| Formula | Space group | System | Functional | Remark | Result |
|---|---|---|---|---|---|
| bare (001) surface of monoclinic HfO2 | - | surface O atom (bonded to 2 Hf; accepting an H bond from O; level with the adsorbate-free surface's top heavy atom) beside intact adsorbed H2O2, surface coverage 0.95 nm⁻² | PBEsol ΔSCF on r²SCAN+rVV10 geometries | its lab check passed, but had no case like this; the surface is metastable, as it has a lower form; at best metastable, as a reacted form is lower; a bond of the surface opens | BE(O 1s) relative to E_vac of the surface prior to adsorption (single-line experimental calibration) 535.58 eV; O 1s core-level shift with respect to the substrate line -0.60 eV |
| amorphous InGaZnO4 surface carrying 6.9 × 10¹⁴ OH/cm² | - | band of the umbrella of CH3 bonded to N (mixed with the antisymmetric deformation of CH3 bonded to Si; 2 modes per cell) at the reacting site before the step O-H* + O-SiMe2(NMe2)* → (O)2SiMe2* + HNMe2 (earlier: SiMe2(NMe2)2 binds at O-H and loses NMe2 as HNMe2), cell area 1.2 nm² | rev-vdW-DF2 | not checked against measurements; one small patch, and a learned potential made the glass | IR intensity per cell with the field normal to the surface 1.7 km/mol |
| interstitial K in amorphous Ti38B25N37 | - | relaxed from the largest voids, site-averaged | r²SCAN | a learned potential made the glass | q_Bader(K) at the lowest-barrier saddle point 0.68 e; Bader volume of K at the transition state of the easiest hop 14.7 Å³; local moment on the K atom at the top of the lowest migration barrier 0 μB; first-neighbor distance of K at the saddle of the hop with the lowest activation energy 2.37 Å |
| a-In2O3 | - | In atom (neighbours O at 1.99, 2.08, 2.11, 2.23 and 2.36 Å; nearest metal In at 3.24 Å; 2.27 Å from the defect) at an O vacancy (charge +2; the missing O was bonded to 3 In; nearest metals In at 2.3 Å, In at 2.3 Å, In at 2.6 Å, In at 3.0 Å and In at 3.5 Å) | HSE06 ΔSCF on r²SCAN geometries | not checked against measurements; a learned potential made the glass; includes a lasting rearrangement of the glass; without the cell's charged background, about 0.2 eV higher per unit of positive charge | In 3d core-level binding energy shift relative to the In average in the defect-free film 0.18 eV |
| amorphous 4:1:1 indium-gallium-zinc oxide | - | In atom (bonded to 6 O at 2.06 to 2.43 Å), melt-quench model no. 5, without defects | r²SCAN with semicore states | such values missed their lab check, which had only other elements; a learned potential made the glass | ¹¹⁵In quadrupolar coupling constant C_Q 339 MHz |
| hexagonal ZnO | P63mc, hexagonal | Na replacing Zn at a screw-type threading dislocation with a c-type Burgers vector, [0001] Burgers vector, [0001] line, energetically preferred core among those found, defect–defect distance along the line 10.4 Å | r²SCAN | this method missed its lab check in Si | defect–dislocation interaction energy at defect charge q = -1, with attraction counted as positive 1.37 eV |
| Ge(001) with an overlayer of HfO2 | - | added P atom (bonded to 1 O at 1.69 Å and 2 Ge at 2.40 to 2.44 Å; 0.3 Å into the Ge from the interface) at a Ge dangling bond (backed by two Ge and one O) with P in place of the Ge (charge 0; 0.3 Å into the Ge from the interface) in a stack | r²SCAN ΔSCF on HSE06 geometries | atoms' shifts narrowly missed their lab check; one small model of the interface; includes a wider rearrangement of the stack | Ge-VBM-referenced P 2p3/2 binding energy E_b with single-line calibration to experiment 130.18 eV |
| cubic AlSb | F-43m, cubic | Al PKA, 144-atom simulation box at 0 K, 4 bonded Sb neighbours, knock-on along [-1 0.15 0.55] at 46° to the direction towards one of them, Sb atom 5.0 Å forward along the recoil axis and 1.2 Å off it | r²SCAN molecular dynamics | - | peak kinetic energy of any non-PKA atom (6.91 eV recoil) 1.8 eV; peak kinetic energy of any non-PKA atom (8.29 eV recoil) 1.5 eV; peak kinetic energy of any non-PKA atom (9.95 eV recoil) 1.6 eV; peak kinetic energy of any non-PKA atom (11.9 eV recoil) 1.5 eV; peak kinetic energy of any non-PKA atom (14.3 eV recoil) 1.9 eV; peak kinetic energy of any non-PKA atom (17.2 eV recoil) 3.1 eV |
| hydroxylated monoclinic ZrO2(001), with 7.5 bridging OH per nm² | - | C atom (in C4H10AlO; bonded to H, O and 2 C) of the adsorbed product of the step O-H* + AlMe2(OiPr) → O-AlMe(OiPr)* + CH4, coverage 0.93 per nm² | r²SCAN+rVV10 | the product may have lower forms | internuclear distance of the carbon-hydrogen bond 1.09 Å; internuclear distance of the carbon-oxygen bond 1.44 Å; internuclear distance of the carbon-carbon bond 1.52 Å; vertical position with respect to the top non-H surface atom prior to adsorption 2.0 Å |
| nitrided 4H-SiC/SiO2 stack with (0001) and (000-1) interfaces | - | interstitial H (charge +1; 2.3 Å into the 4H-SiC from the interface at the C face (000-1) of 4H-SiC; nearest its centre are H at 0.0 Å, C at 1.1 Å and Si at 2.0 Å) in a stack | PBEsol on HSE06 geometries | atoms' shifts narrowly missed their lab check; one small model of the interface | defect-induced initial-state Si 2p CLS of a single atom at 3.1 Å from the centre of the defect 0.35 eV; initial-state contribution to the defect-induced C 1s binding-energy shift ΔE_B, averaged over 2 atoms at a distance of 3.1 Å from the defect center 0.27 eV; initial-state contribution to the defect-induced Si 2p binding-energy shift ΔE_B, averaged over 2 atoms at a distance of 3.2 Å from the defect center 0.34 eV; initial-state contribution to the defect-induced C 1s binding-energy shift ΔE_B, averaged over 2 atoms at a distance of 3.2 Å from the defect center 0.28 eV; defect-induced initial-state C 1s CLS of a single atom at 3.3 Å from the centre of the defect 0.32 eV |
| amorphous gallium zinc oxide with an atomic Ga:Zn ratio of 1:5 | - | Zn atom (bonded to 4 O at 1.96 to 2.17 Å), melt-quench model no. 7, without defects | LAK on r²SCAN geometries | such values missed their lab check; a learned potential made the glass | ⁶⁷Zn NQCC (C_Q) 27.1 MHz |
| one Si atom on suspended monolayer h-BN containing a six-atom single-ring pore edged by 6 atoms, each terminated with one H | - | - | HSE06-D3(BJ) on r²SCAN+rVV10 geometries | barely checked against measurements; a lower state that displaces an atom of the sheet isn't counted | energy released on binding the free atom at its most stable site 1.05 eV; ΔE vs a pristine-sheet adatom (deepest site) -0.27 eV |